AuInPdY (#216), neutral antisite Y on the In sublattice (Y_In), 32-atom cell
functional: MS-PBEl
DOS within ~0.4 eV of EF: 0.454 states/eV per atom

NbNi6V (#25)
functional: PBEsol
DOS within ~0.4 eV of EF: 0.777 states/eV per atom

VFeRh14 (P4/mmm)
functional: r2SCAN
DOS within ~0.4 eV of EF: 1.079 states/eV per atom
spin polarization P close to the Fermi level: 1.93 %
highest spin moment of any atom: 3.307 μ_B

FeLaRuSi2 (#119), Y atom occupying a La lattice site (Y_La), 1 in 5
functional: PBEsol
DOS within ~0.4 eV of EF: 0.731 states/eV per atom

Sc6Sb5Se (C2/m)
functional: r2SCAN
DOS within ~0.4 eV of EF: 0.272 states/eV per atom

AuGeLaZn2 (#107), Pt atom occupying an Au lattice site (Pt_Au), 1 in 5
functional: PBEsol
DOS within ~0.4 eV of EF: 0.397 states/eV per atom

TiAgZnIn (P4mm), Cd substituting for In, 1 in 8
functional: HSE06
DOS within ~0.4 eV of EF: 0.436 states/eV per atom

Al6IrLa (#123), Ba atom occupying a La lattice site (Ba_La), 1 in 4
functional: r2SCAN
DOS within ~0.4 eV of EF: 0.316 states/eV per atom